Q: What does hybrid DFT (HSE06) give for Al-site Ge paired with Al-site Be in wurtzite AlN (charge -1, spin 1/2, about Cs symmetry, nucleus: N with 3 Al at 1.86 to 1.89 Å and 1 Ge at 2.00 Å, 2.0 Å from the atom with the most spin, mean of 2 alike) (remark: this charge is never the stable one)?
A: The net p spin on the atom (in its PAW sphere) is 0.081 electrons.

Task: estimate the hybrid DFT (HSE06) result for a vacant O site paired with Zr-site Al in monoclinic ZrO$_2$ (charge 0, spin 1/2, on the O site with 3 Zr at a mean 2.09 Å, about C1 symmetry, nucleus: O with 4 Zr at 2.16 to 2.28 Å, 2.23 Å from the atom with the most spin).
Answer: net p spin on the atom (in its PAW sphere) 0.005 electrons

Task: estimate the hybrid DFT (HSE06) result for Hf-site Sc paired with O-site F in o-HfO$_2$ in Pca2$_1$ (charge -1, spin 1/2, on the O site with 3 Hf at a mean 2.10 Å, about C1 symmetry, nucleus: O with 4 Hf at 2.11 to 2.25 Å, 2.25 Å from the atom with the most spin) (remark: this charge is never the stable one; the electron may be partly the host's own).
Answer: net p spin on the atom (in its PAW sphere) 0.025 electrons

Task: estimate the hybrid DFT (HSE06) result for Al-site Ga paired with Al-site C in sapphire (Al$_2$O$_3$) (charge 0, spin 1/2, about C1 symmetry, nucleus: O with 4 Al at 1.84 to 1.97 Å, 2.56 Å from the atom with the most spin) (remark: this charge is never the stable one).
Answer: net p spin on the atom (in its PAW sphere) 0.011 electrons

Task: estimate the hybrid DFT (HSE06) result for the Ag interstitial in β-Si$_3$N$_4$ (charge -2, spin 1/2, about Cs symmetry, nucleus: N with 4 Si at 1.75 to 1.93 Å, 1.92 Å from the atom with the most spin) (remark: this charge is never the stable one).
Answer: net p spin on the atom (in its PAW sphere) 0.051 electrons

Q: What does hybrid DFT (HSE06) give for a vacant O site paired with Hf-site Y in ordered Hf$_{0.5}$Zr$_{0.5}$O$_2$ in Pc (polar orthorhombic phase, Hf and Zr in alternate (001) planes, charge 0, spin 1/2, on the O site with 2 Hf and 1 Zr at a mean 2.11 Å, about C1 symmetry, nucleus: O with 2 Hf at 2.02 to 2.21 Å and 1 Zr at 2.15 Å, 4.05 Å from the atom with the most spin)?
A: The net p spin on the atom (in its PAW sphere) is 0.009 electrons.

Q: What does hybrid DFT (HSE06) give for N on O's site next to interstitial Li in β-Ga2O3 in C2/m (charge +1, spin 1/2, on the O site with 3 Ga at a mean 1.87 Å, about C1 symmetry, nucleus: O with 3 Ga at 1.84 to 1.96 Å, 2.69 Å from the atom with the most spin)?
A: The net p spin on the atom (in its PAW sphere) is 0.042 electrons.

Q: What does hybrid DFT (HSE06) give for the Ag interstitial in wurtzite GaN (charge +2, spin 1/2, about Cs symmetry, nucleus: N with 4 Ga at 1.94 to 1.95 Å, 2.76 Å from the atom with the most spin)?
A: The net p spin on the atom (in its PAW sphere) is 0.041 electrons.